crystal	symmetry	theory	remark	mixing enthalpy with respect to I422 PtCoAl4 and I422 NiCoAl4 [meV atom⁻¹]
Al8Co2PtNi	P422	LDA	doubtful: it includes the strain energy of another functional's geometry	-1.783